DFT results

Compound; Case; Theory; Remark; Result
abstraction reaction Al(C2H5)3 + O → Al(C2H4)(C2H5)2 + OH in the gas phase; -; ωB97M-V//ωB97X-D3(BJ); -; "H(products) − H(reactants) at 298 K -70.0 kJ/mol; ΔG of reaction at 100 °C and 1 bar -77.2 kJ/mol; ΔG of reaction at 200 °C and 1 bar -80.1 kJ/mol; ΔG of reaction at 300 °C and 1 bar -83.1 kJ/mol; ΔG of reaction at 400 °C and 1 bar -86.4 kJ/mol"
β-SiC; Ag(Si) center, 3C polytype, charge +1, spin 1, about C3v symmetry, nucleus: Si with 4 C at 1.85 to 1.88 Å, 1.85 Å from the atom with the most spin, mean of 6 alike; r2SCAN on HSE06 geometries; the isotropic part lacks core polarization; "A_iso(²⁹Si) 8.20 MHz; silicon-29 dipolar hyperfine coupling constant (A∥ − A_iso)/2 -0.36 MHz"
CuCl (110) surface; ligand transfer Cl* + BBr3 → Br* + BClBr2, which hands Br to a top Cu atom (originally bonded to 3 Cl), surface unit cell of 1.60 nm²; r2SCAN+rVV10; "the ligand ends on another atom; the whole slab distorted, so it may not be the real surface"; ZPE(separated products) − ZPE(separated reactants) 0.01 eV
SiH3SiH2 adsorbed on Br-precovered Mo(321) with 6.3 Br atoms per nm²; 1.11 nm² surface supercell; rev-vdW-DF2; "this method missed its lab check on clean surfaces; the layer rearranges into a higher form than its reference, and a lower one may exist"; formation energy w.r.t. SiH4(g) + H2(g) -1.64 eV